{"formula": "tetragonal SnGaMg5", "sg": "P4/mmm, #123", "xc": "AM05", "volume per atom [Å3/atom]": 22}